DFT results

Within HSE06 hybrid DFT, PtGaAl4 [I4_1/amd, tetragonal] is found to have a density of states within about 0.4 eV of the Fermi level of 0.199 states/eV per atom. Within DFT (PBEsol), Fe2Co3Ni3 [P-1, triclinic] is found to have a density of states within about 0.4 eV of the Fermi level of 1.197 states/eV per atom, a spin polarisation near the Fermi level of -43.64 % and a largest spin moment on one atom of 2.339 μB. A neutral Al vacancy (V_Al) in TiCu3Al2 [P6_3/mmc, hexagonal] (supercell of 48 atoms) was studied in HSE06 hybrid DFT, where its density of states within about 0.4 eV of the Fermi level equals 0.379 states/eV per atom. B-site N (N_B) in Mg2Rh5B4 [Fmmm, orthorhombic] (8.33% N doping) was studied in r2SCAN meta-GGA, where its density of states within about 0.4 eV of the Fermi level equals 0.189 states/eV per atom. Within r2SCAN+rVV10, a neutral Nb vacancy in NbIrCo4 [F-43m] (24-atom cell) is found to have a density of states within about 0.4 eV of the Fermi level of 0.923 states/eV per atom, a spin polarisation near the Fermi level of -49.42 %, a net spin moment of the cell of 30.72 μB and a largest spin moment on one atom of 1.989 μB. Rh-site Fe (Fe_Rh) in LiRhF6 [R-3, rhombohedral] (site fraction 1/4) was studied in vdW-DF, where its density of states within about 0.4 eV of the Fermi level equals 0.417 states/eV per atom, its spin polarisation near the Fermi level equals -84.17 %, its net spin moment of the cell equals 9 μB and its largest spin moment on one atom equals 2.294 μB. Within r2SCAN meta-GGA, Ge-site Ni (Ni_Ge) in L12 Fe3Ge (site fraction 1/8) is found to have a density of states within about 0.4 eV of the Fermi level of 0.557 states/eV per atom, a spin polarisation near the Fermi level of -22.74 % and a largest spin moment on one atom of 2.706 μB. Within N12, marcasite-type RuN2 is found to have a density of states within about 0.4 eV of the Fermi level of 0.508 states/eV per atom. W5Sn [Cmmm, orthorhombic] was studied in TM, where its density of states within about 0.4 eV of the Fermi level equals 0.701 states/eV per atom. Ti substituting for Hf (3-fold site) in Hf4BiAsP2 [P-6m2] (1 in 16) was studied in HSE06 hybrid DFT, where its density of states within about 0.4 eV of the Fermi level equals 0.217 states/eV per atom. Within r2SCAN+D3(BJ)-ATM, O-site N (N_O) (site 4 of 8) in Ca3LaTi4O12 [Pm, monoclinic] (site fraction 1/24) is found to have a density of states within about 0.4 eV of the Fermi level of 0.166 states/eV per atom. Within HSE06 hybrid DFT, Fe2AlGe [P4/mmm, tetragonal] is found to have a density of states within about 0.4 eV of the Fermi level of 0.298 states/eV per atom, a spin polarisation near the Fermi level of -66.97 % and a largest spin moment on one atom of 0.463 μB.